## aminated monoclinic HfO2(001), with 3.8 bridging NH2 and 3.8 bridging OH per nm², reaction Mo(CO)6 → Mo(CO)5* + CO, 1.06 nm² cell
optB88-vdW//r2SCAN+rVV10 results
remark: not checked against measurements; the slab has a lower form
reaction energy (from the separated reactants to the adsorbed products): 0.12 eV
reaction energy (from the separated reactants to the separated products): 0.39 eV
desorption energy of the gaseous product: 0.27 eV